DFT-HSE06 gives Pt on the Ti site in rutile titanium(IV) oxide [P42/mnm, #136] (Q = +2, S = 1, ~C1) a net unpaired spin on all oxygen atoms combined of 1.64 electrons, a net unpaired spin on all platinum atoms combined of 0.45 electrons and a net unpaired spin on all titanium atoms combined of -0.09 electrons.
DFT-r2SCAN predicts that a N interstitial in orthorhombic lead zirconium oxide (remark: a lower state may be missing; the spin is unsure) has a number of unpaired electrons per defect of charge +5 of 0.0, a number of unpaired electrons per defect of charge +3 of 0.0, a number of unpaired electrons per defect of charge 0 of 1, a number of unpaired electrons per defect of charge -1 of 0.0 and a N local moment for q = 0 (PAW sphere) of 0.42 μ_B.
DD-PBE0 on r2SCAN geometries predicts that Ir interstitial in a-La2O3 (average of the lowest-energy sites of the cells) (remark: not checked against measurements; a learned potential made the glass; charge or spin leaves the guest in some cells; an electronic state is unsure) has an acceptor ionization energy (-/0) of 3.63 eV.
DFT-r2SCAN gives an O atom (bonded to 3 In and 1 Ga; 2.83 Å from the defect) at an O vacancy holding one H (charge +1; as H on metal; the missing O was bonded to 2 In and 1 Ga; nearest metals Ga at 1.8 Å, In at 2.2 Å, In at 2.3 Å, In at 3.6 Å and Ga at 3.7 Å) in amorphous In-Ga-Zn oxide (In:Ga:Zn = 3:2:1) (remark: such values missed their lab check; a learned potential made the glass) a ¹⁷O quadrupolar coupling constant C_Q of -2.45 MHz and an electric field gradient asymmetry parameter of 0.89.
r2SCAN-D4//ωB97X-D3(BJ) predicts that the gas-phase dissociative ionization e⁻ + ZnEt(SMe) → ZnEt + SMe⁺ (rearranged) + 2 e⁻ (remark: not checked against measurements) has a 0 K thermochemical threshold energy of 11.21 eV.
r2SCAN+rVV10 predicts that the reaction Ge-O + HBr → Ge-Br + H-O of one molecule with one Ge-O bond in GeO2 with an amorphous structure (pre-reaction complex at a representative 1.75 Å Ge–O bond, attacked Ge coordinated by 4 O, leaving O by 2 Ge at 135° to that bond) (remark: a learned potential made the glass) has a Bader charge on Ge at the site of attack of 2.53 e, a Bader effective charge of the departing O atom of -1.27 e, a net Bader charge on the reacting molecule's Br of -0.13 e and a transferred-H Bader charge of 0.17 e.
HSE06 on r2SCAN geometries gives an O atom (bonded to 2 In and 2 Zn; to 1 In and 2 Zn without the defect; 2.99 Å from the defect) at an O vacancy (charge 0; the missing O was bonded to 1 In and 3 Zn; nearest metals In at 1.4 Å, Zn at 1.9 Å, Zn at 2.0 Å, Zn at 2.2 Å and Zn at 3.2 Å) in amorphous In-Ga-Zn oxide (In:Ga:Zn = 2:1:3) (remark: such values missed their lab check; a learned potential made the glass) a ¹⁷O quadrupolar coupling constant C_Q of 4.64 MHz.
DFT-r2SCAN predicts that O trapped at a vacancy of C in TiC [Fm-3m] (O next to 6 Ti) has a nearest O–Ti separation of 2.21 Å and an O–vacancy distance (vacancy on the nearest ideal C site) of 0.00 Å.